With HSE12s, we obtain for PdPtCa$_2$ [#123] a C$_{13}$ of 49.53 GPa, a C$_{33}$ of 71.80 GPa, a C$_{44}$ of 26.11 GPa, a Poisson's ratio (Hill) of 0.323, a longitudinal sound velocity v$_l$ (polycrystalline) of 3.616 km s⁻¹ and a shear sound speed (polycrystalline) of 1.847 km s⁻¹.
Calculations on BaCu2Si [R-3m] with MACE-MPA-0 (machine-learned potential) yield a polycrystalline shear modulus in the Voigt-Reuss-Hill approximation of 28.90 GPa, a Hill-averaged Young's modulus of 74.01 GPa, a C$_{11}$ of 144.0 GPa, a C$_{12}$ of 47.67 GPa, a C$_{13}$ of 16.51 GPa and a C$_{33}$ of 84.46 GPa.
With DFT-HSE06, we obtain for SrGeAs$_2$O$_8$ [#12] a lowest zone-centre optic mode frequency (negative when imaginary) of 20.59 cm^-1.
Calculations on CuNa$_2$RbO$_2$ [#139] with DFT-PBEsol yield a C$_{33}$ of 52.60 GPa, a C$_{44}$ of 1.28 GPa and a Poisson's ratio (Hill) of 0.406.
With DFT-HSE06, we obtain for MoTa$_2$N$_3$ [#190] a theoretical E$_g$ of 0.00 eV.
Calculations on LuAl [Pm-3m] with DFT-HSE06 yield an E$_f$ of -0.43 eV/atom.
With DFT-PBEsol, we obtain for NbTaCN [#186] a bulk modulus B$_0$ of 318 GPa.
Calculations on As4Se5 [P21/m] with rVV10 yield a polycrystalline shear modulus in the Voigt-Reuss-Hill approximation of 8.76 GPa, a Hill-averaged Young's modulus of 22.76 GPa and a Poisson's ratio (Hill) of 0.299.
With DFT-r2SCAN, we obtain for MgKRbH$_4$ [#107] (at 10 GPa) (remark: without LO-TO splitting) a highest phonon wavenumber at q = 0 (without LO–TO splitting) of 1531 cm^-1.
Calculations on In$_4$NP$_2$Sb [#115] with HSE03 yield a theoretical E$_g$ of 0.00 eV.
With vdW-DF3-opt2, we obtain for silver aluminum sulfide [#156] (+3.38% shear strain between [0001] and [11-20]) an energy difference ΔE with respect to the unstrained lattice of 1.260 meV/atom and a shear stress of 0.731 GPa.
With MACE-MPA-0 (machine-learned potential), we obtain for AlAuPdMg$_2$ [#15] a polycrystalline shear modulus in the Voigt-Reuss-Hill approximation of 29.66 GPa, a Hill-averaged Young's modulus of 79.32 GPa, a highest Gamma-point phonon wavenumber of the calculated cell of 344.0 cm^-1, a mixing enthalpy with respect to Immm Mg$_2$Pd$_2$Al and Immm Mg$_2$Au$_2$Al of -18.25 meV/atom, a Poisson's ratio (Hill) of 0.337 and a longitudinal sound velocity v$_l$ (polycrystalline) of 4.204 km s⁻¹.
With DFT-r2SCAN, we obtain for ordered Mg$_{0.25}$Hg$_{0.75}$Se$_{0.25}$S$_{0.25}$Te$_{0.5}$ [#6] a mean distance d$_{avg}$ of the 4 nearest atoms from the Hg site of 2.737 angstrom.
With DFT-PBEsol, we obtain for Mg$_2$CaSb$_2$ [#12] a Debye characteristic temperature from elastic data of 286.6 K.
Calculations on ordered GaP$_{0.25}$As$_{0.5}$Sb$_{0.25}$ [#38] with DFT (LDA) yield a volume of 22.9 Å³/atom.
Calculations on Ca3MgO4 [Cmmm] with rigid-ion Morse (force field) yield a volume of 12.7 Å³/atom.
Calculations on CuTa [#63] with DFT-HSE06 yield a density of states within about 0.2 eV of the Fermi energy of 0.532 states/eV per atom and an average electron speed at the Fermi level of 5.048 10⁵ m/s.
Calculations on RuPtO4 [Cmmm] (-2.4% biaxial strain in the (001) plane) with DFT-HSE06 (remark: doubtful: the run may have ended in a false, metastable or unconverged electronic or spin state) yield a density of states within about 0.2 eV of the Fermi energy of 0.202 states/eV per atom.
Calculations on SnSi3 [R3m] (+1.6% biaxial strain in the (0001) plane) with B1WC yield a theoretical E$_g$ of 0.94 eV.
With optPBE-vdW, we obtain for Ba$_2$HFCl$_2$ [#115] (on the lattice of Sr2HFCl2) (remark: without LO-TO splitting) a highest phonon wavenumber at q = 0 (without LO–TO splitting) of 945 cm^-1.
Calculations on SnHf$_2$N [#166] with DFT-HSE06 yield a bulk modulus B$_0$ of 155 GPa.
With DFT-PBEsol, we obtain for Pd$_2$B [#12] a lowest zone-centre optic mode frequency (negative when imaginary) of 103.4 cm^-1.
Calculations on GaMg$_2$Si [#38] (-2.25% uniaxial strain along [100]) with r2SCAN+SOC yield a theoretical E$_g$ of 0.00 eV.
Calculations on In5Sb3As2 [C2] with SCAN+rVV10 yield a volume of 31.7 Å³/atom.